DFT results

BaAg₂GeSe₂S₂ [C2, No. 5]
functional: r2SCAN+rVV10 and r2SCAN
largest squared electromechanical coupling factor for thickness-shear vibration: 0.7 %
maximum effective transverse piezoelectric coefficient e31,f: 0.24 C/m2
maximum harvesting FOM (e31,f)²/(ε_0ε_r): 0.49 GPa

MgHfIrAl [F-43m], at 600 K
functional: r2SCAN
upper cut-off frequency enclosing 50% of the integrated spectral thermal conductivity κ(ω): 65 cm-1
upper cut-off frequency enclosing 90% of the integrated spectral thermal conductivity κ(ω): 116 cm-1

CdSeO₄ [Pmn2₁, No. 31], valence-band holes
functional: r2SCAN with spin–orbit coupling
Seebeck coefficient α for a doping density of 1e+18/cm³ at 600 K: 872 uV/K
Seebeck coefficient α for a doping density of 1e+19/cm³ at 600 K: 674 uV/K
Seebeck coefficient α for a doping density of 1e+20/cm³ at 600 K: 475 uV/K
Seebeck coefficient α for a doping density of 1e+21/cm³ at 600 K: 279 uV/K

HgCdTe₂ [I-42d, No. 122]
functional: r2SCAN with spin–orbit coupling
remark: The undoped crystal's own electrons and holes change the coefficient by 10 μV/K or more up to 10¹⁸ per cm³ at 300 K, up to 10¹⁹ at 600 K and up to 10¹⁹ at 900 K, and the second set's often at heavier doping and lower temperature too. Those values, of which some even have their sign reversed, hang on the gap, and on giving electrons and holes the same relaxation time. r2SCAN usually makes a gap too narrow. HSE06 gives these bands a gap of 0.48 eV
intrinsic electron or hole concentration at 300 K: 9.1e+16 per cm³
intrinsic electron or hole concentration at 600 K: 9.6e+17 per cm³
intrinsic electron or hole concentration at 900 K: 3.2e+18 per cm³

SrZr₃O₄F₆ [Fm-3m, No. 225]
functional: r2SCAN
vibrational frequency with the highest IR intensity: 386 cm-1
integrated IR intensity (strongest peak): 5653 km/mol
sum of infrared (IR) band intensities: 8749 km/mol
ωLO,max: 665 cm-1

Na₂Ni(SeO₄)₂·2H₂O [P-1, No. 2]
functional: r2SCAN+U and HSE06
vibrational frequency with the highest IR intensity: 3408 cm-1
integrated IR intensity (strongest peak): 4658 km/mol
sum of infrared (IR) band intensities: 14279 km/mol
ωLO,max: 3474 cm-1

β-quartz-type BeF₂, n-type carriers
functional: r2SCAN with spin–orbit coupling
Seebeck coefficient α for a doping density of 1e+18/cm³ at 900 K: -584 uV/K
Seebeck coefficient α for a doping density of 1e+19/cm³ at 900 K: -387 uV/K
Seebeck coefficient α for a doping density of 1e+20/cm³ at 900 K: -198 uV/K

Na₃VO₄·3H₂O [R3, No. 146], at a temperature of 300 K
functional: r2SCAN
median free path of the heat carriers: 6.6 nm
median velocity of the phonons responsible for heat conduction: 3.0 km/s
median heat-carrier lifetime: 2.0 ps